{"formula": "Sc2Se3", "sg": "R-3m, #166", "xc": "HSE06", "theoretical least direct gap [eV]": 2.74, "theoretical band gap with spin-orbit coupling [eV]": 1.95, "experimental value": "Sc2Se3 (Fddd): band gap = 2.13 eV"}
{"formula": "Ni2CuAl", "sg": "I4/mmm", "case": "(100) surface, no spin", "xc": "r2SCAN", "work function [eV]": 4.69}
{"formula": "Rh3Pt3Sn2Bi4", "sg": "C2/m, #12", "xc": "r2SCAN+rVV10", "net magnetic moment [μB per atom]": 0.00}
{"formula": "LiV3Cu3", "sg": "Cmmm, #65", "case": "(010)-oriented surface", "xc": "r2SCAN", "work function [eV]": 2.87}
{"formula": "Sc3Hf2TiC4", "sg": "C2/m, #12", "xc": "a learned potential, on a structure that the potential relaxed and DFT didn't", "volume by a learned potential, on a structure that it relaxed and DFT didn't [Å³ per atom]": 14.66, "formation energy by a learned potential, on a structure that it relaxed and DFT didn't [eV per atom]": -0.743, "energy above rivals by a learned potential, on a structure that it relaxed and DFT didn't [meV per atom]": 70}
{"formula": "MnPd2Cd", "sg": "P2/m", "case": "(001) surface", "xc": "r2SCAN", "adsorption energy of whole H2S in r2SCAN [eV]": -0.24}
{"formula": "CuTi3S6", "sg": "P-31m, #162", "xc": "r2SCAN", "formation energy [eV per atom]": -1.37}
{"formula": "CaAl2As2", "sg": "P6_3/mmc, #194", "xc": "HSEsol", "formation energy [eV per atom]": -0.80}
{"formula": "Zr24GeO47", "sg": "P1, #1", "case": "(10-2)-oriented surface", "xc": "r2SCAN", "surface energy [J/m²]": 1.29}
{"formula": "KAu", "sg": "P2_13, #198", "xc": "r2SCAN", "net magnetic moment [μB per atom]": 0.00}
{"formula": "PdSc24Te11S24", "sg": "Pmmm, #47", "xc": "HSEsol", "formation energy [eV per atom]": -1.87}
{"formula": "GdNi4Al", "sg": "Cmmm, #65", "case": "(201)-oriented surface", "xc": "r2SCAN", "work function [eV]": 3.96}
{"formula": "Li2TlMgSbSe4", "sg": "R3m, #160", "case": "(0001)-oriented surface", "xc": "r2SCAN+rVV10", "surface energy [J/m²]": 0.30}
{"formula": "MgPt7", "sg": "Fm-3m, #225", "case": "neutral Pt-site vacancy", "xc": "r2SCAN with the RPA's correction", "energy of a vacancy of Pt with the RPA's correction [eV]": 1.42}
{"formula": "La2MoO6", "sg": "C2/c, #15", "xc": "r2SCAN+U", "density [g/cm³]": 5.88, "energy above competing phases [meV/atom]": -53}
{"formula": "IrPbSnGe", "sg": "P2_1/c, #14", "xc": "r2SCAN", "formation energy [eV per atom]": -0.08}